DFT results

Crystal  Symmetry  Functional  Result
monoclinic Ba1 F6 Te1  P21/c  DFT (r2SCAN)  F 2p electron count per atom (filled states) 5.7; F 2p-band center vs. VBM (occupied states) -2.91 eV
rhombohedral Ca3 Cl8 Mn1  R-3m  r2SCAN+U+rVV10  Mn 3d electron count per atom (filled states) 5.2; Mn 3d-band center vs. VBM (occupied states) -2.67 eV; Cl 3p electron count per atom (filled states) 5.7; Cl 3p-band center vs. VBM (occupied states) -2.03 eV
tetragonal Al1 Cu4 La2 Si3  P-4m2  DFT (r2SCAN)  La 5d electron count per atom (filled states) 2.4; occupied La 5d band center relative to the Fermi level -2.61 eV; La 4f electron count per atom (filled states) 0.2; occupied La 4f band center relative to the Fermi level -1.99 eV; Cu 3d electron count per atom (filled states) 9.7; occupied Cu 3d band center relative to the Fermi level -3.60 eV
tetragonal Ga4 In1 Ir3 Sr2  P-4m2  DFT (r2SCAN)  Ir 5d electron count per atom (filled states) 8.2; occupied Ir 5d band center relative to the Fermi level -2.38 eV; In 5s electron count per atom (filled states) 1.0; occupied In 5s band center relative to the Fermi level -6.64 eV; In 5p electron count per atom (filled states) 2.3; occupied In 5p band center relative to the Fermi level -3.72 eV
K2LiBP2O8  P21/c  DFT (r2SCAN)  K 3p electron count per atom (filled states) 6.0; K 3p-band center vs. VBM (occupied states) -11.04 eV; B 2p electron count per atom (filled states) 1.1; B 2p-band center vs. VBM (occupied states) -6.75 eV; P 3p electron count per atom (filled states) 1.1; P 3p-band center vs. VBM (occupied states) -4.98 eV
orthorhombic Al1 Au2 La6  Immm  DFT (r2SCAN)  La 5d electron count per atom (filled states) 2.2; occupied La 5d band center relative to the Fermi level -1.39 eV; La 4f electron count per atom (filled states) 0.1; occupied La 4f band center relative to the Fermi level -1.29 eV; Au 5d electron count per atom (filled states) 9.5; occupied Au 5d band center relative to the Fermi level -5.16 eV
tetragonal Ag4 La1 Zn8  I4/mmm  DFT (r2SCAN)  La 5d electron count per atom (filled states) 3.0; occupied La 5d band center relative to the Fermi level -1.89 eV; La 4f electron count per atom (filled states) 0.1; occupied La 4f band center relative to the Fermi level -1.95 eV; Ag 4d electron count per atom (filled states) 9.8; occupied Ag 4d band center relative to the Fermi level -5.33 eV
orthorhombic Cl3 Eu1 In1  Cmcm  r2SCAN+rVV10  In 5p electron count per atom (filled states) 0.6; In 5p-band center vs. VBM (occupied states) -5.72 eV; Cl 3p electron count per atom (filled states) 5.4; Cl 3p-band center vs. VBM (occupied states) -5.32 eV